GGA-PBEsol run on Ni₃CoY₂As₄ in C222, No. 21, point defect Cu_Ni (5-fold site), 1 out of 9 (remark: doubtful: it relaxed to a cell whose proportions differ from the given one's by over 8%) finished: substitution energy = 0.9 eV
HSE run on AlB₂P₂As in C2, No. 5, point defect N_P (next to 2 Al and 2 B), 1 out of 12 finished: substitution energy = 0.5 eV
OFR2 run on IrSr₆Ba₈ in R3̄, No. 148, point defect Rb_Ba (12-fold site), 1 out of 16 (remark: doubtful: it includes the strain energy of another functional's geometry) finished: substitution energy = 0.3 eV
AM05 run on Sn₂TlBr₅ in Fmmm, No. 69, point defect In_Sn, 1 out of 8 (remark: doubtful: it includes the strain energy of another functional's geometry) finished: substitution energy = 0.7 eV